Formula	Space group	Case	Functional	Remark	Result
rutile IrO₂	-	iridium-site rhodium (Rh(Ir)), 1/8 substitution	PBEsol	-	electronic density of states near the Fermi level (within about 0.4 eV) 0.475 states/eV per atom
NbHfCN	R3m, no. 160	neutral nitrogen-site vacancy (V(N)), 28-atom host supercell	PBE	-	electronic density of states near the Fermi level (within about 0.4 eV) 0.348 states/eV per atom
AlNi	R3̄m, no. 166	nickel-site manganese (Mn(Ni)), 1/16 substitution	PBE	-	electronic density of states near the Fermi level (within about 0.4 eV) 0.528 states/eV per atom; spin polarization P close to the Fermi level -5.27 %; total spin moment ms of the cell 3.122 μ_B; max. atomic spin moment ms 2.816 μ_B
TiPtSe2Te2	P3m1	Bi substituting for Te (site 2 of 4), 25% Bi	PBE	-	electronic density of states near the Fermi level (within about 0.4 eV) 0.466 states/eV per atom
Al₆TaTi	Cmmm, no. 65	neutral tantalum-site vacancy (V(Ta)), 32-atom host supercell	PBEsol	-	electronic density of states near the Fermi level (within about 0.4 eV) 0.337 states/eV per atom
Co₇Ti₄Ge₆	Im3̄m, no. 229	neutral titanium on the cobalt site (Ti(Co)) (6-fold site), 34-atom host supercell	LDA	-	electronic density of states near the Fermi level (within about 0.4 eV) 0.640 states/eV per atom
MnHf₂	Fd3̄m, no. 227	neutral hafnium-site vacancy (V(Hf)) (14-fold site), 24-atom host supercell	LDA	-	electronic density of states near the Fermi level (within about 0.4 eV) 1.076 states/eV per atom; spin polarization P close to the Fermi level -6.19 %; total spin moment ms of the cell 2.764 μ_B; max. atomic spin moment ms 1.011 μ_B
SnC	Fm3̄m, no. 225	-	r2SCAN+D3(BJ)	doubtful	electronic density of states near the Fermi level (within about 0.4 eV) 0.305 states/eV per atom
RhO2	P42/mnm	-	AM05	-	electronic density of states near the Fermi level (within about 0.4 eV) 0.562 states/eV per atom
spinel Cr₂CuS₄	-	-	LDA	-	electronic density of states near the Fermi level (within about 0.4 eV) 0.457 states/eV per atom; spin polarization P close to the Fermi level 71.59 %; max. atomic spin moment ms 2.406 μ_B
Cu₂LaSi₂	I4/mmm, no. 139	-	PBEsol	-	electronic density of states near the Fermi level (within about 0.4 eV) 0.274 states/eV per atom
A15 GaMo₃	-	neutral molybdenum-site vacancy (V(Mo)), 32-atom host supercell	PBE	-	electronic density of states near the Fermi level (within about 0.4 eV) 0.590 states/eV per atom
Pt₂SSe₃	Pm, no. 6	-	GFN1-xTB (tight binding)	doubtful: it relaxed to a cell whose proportions differ from the given one's by over 8%	electronic density of states near the Fermi level (within about 0.4 eV) 0.147 states/eV per atom
Ta2NbSi6	C222	Zr substituting for Nb, 1 in 4	PBE	-	electronic density of states near the Fermi level (within about 0.4 eV) 0.306 states/eV per atom
B2 YAg	-	-	r2SCAN	-	electronic density of states near the Fermi level (within about 0.4 eV) 0.718 states/eV per atom
GaBPAs	R3m, no. 160	-	r2SCAN	-	electronic density of states near the Fermi level (within about 0.4 eV) 0.062 states/eV per atom
Si2CGe	Cm	-	r2SCAN	-	electronic density of states near the Fermi level (within about 0.4 eV) 0.110 states/eV per atom
Sn₄C₃Ge	R3m, no. 160	neutral tin on the germanium site (Sn(Ge)), 32-atom host supercell	rev-vdW-DF2	-	electronic density of states near the Fermi level (within about 0.4 eV) 0.194 states/eV per atom
Se	Pm3̄m, no. 221	substitutional iodine dopant (I(Se)), 1/64 substitution	PBEsol	-	electronic density of states near the Fermi level (within about 0.4 eV) 0.501 states/eV per atom
WC-type NbN	-	nitrogen-site sulfur (S(N)), 12.5% S substitution	PBE	-	electronic density of states near the Fermi level (within about 0.4 eV) 0.168 states/eV per atom
ZnNiCaP₂	I4̄m2, no. 119	neutral phosphorus-site vacancy (V(P)), 25-atom host supercell	PBEsol	-	electronic density of states near the Fermi level (within about 0.4 eV) 0.385 states/eV per atom
Pt₈Si₃Ge	I4/mmm, no. 139	-	PBEsol	-	electronic density of states near the Fermi level (within about 0.4 eV) 0.266 states/eV per atom; mixing energy relative to Pt₂Si and Pt₂Ge in the I4/mmm structure 3.725 meV atom⁻¹
B20 NiSi	P2₁3, no. 198	-	LDA	-	electronic density of states near the Fermi level (within about 0.4 eV) 0.345 states/eV per atom
PtBaP	P2₁3, no. 198	phosphorus-site tellurium (Te(P)), 25% Te substitution	PBE	-	electronic density of states near the Fermi level (within about 0.4 eV) 0.445 states/eV per atom
Cr3Si-type Nb₃Sb	-	-	r2SCAN	-	electronic density of states near the Fermi level (within about 0.4 eV) 0.671 states/eV per atom
bcc Cr	-	substitutional vanadium dopant, 12.5% V substitution	optB86b-vdW	doubtful	electronic density of states near the Fermi level (within about 0.4 eV) 0.659 states/eV per atom
TaHf₂C₃	Immm, no. 71	-	r2SCAN	-	electronic density of states near the Fermi level (within about 0.4 eV) 0.205 states/eV per atom
NbTa₄C₅	R3̄m, no. 166	carbon-site boron (B(C)) (site 2 of 3), 20% B substitution	LDA	-	electronic density of states near the Fermi level (within about 0.4 eV) 0.328 states/eV per atom
Mo₃TiCN₃	P3m1, no. 156	carbon-site fluorine (F(C)) (next to 3 Mo and 3 Ti), 25% F substitution	LDA	-	electronic density of states near the Fermi level (within about 0.4 eV) 0.471 states/eV per atom
V₂ScN₂Br	P6̄m2, no. 187	neutral bromine self-interstitial (Brᵢ), 24-atom host supercell	PBEsol	-	electronic density of states near the Fermi level (within about 0.4 eV) 0.615 states/eV per atom; spin polarization P close to the Fermi level 8.59 %; total spin moment ms of the cell 1.271 μ_B; max. atomic spin moment ms 1.255 μ_B
Ga₃AlHf₈	P422, no. 89	-	AM05	-	electronic density of states near the Fermi level (within about 0.4 eV) 0.945 states/eV per atom
Hg	P6/mmm, no. 191	neutral lattice vacancy (V(Hg)) (11-fold site), 27-atom host supercell	PBEsol	-	electronic density of states near the Fermi level (within about 0.4 eV) 0.260 states/eV per atom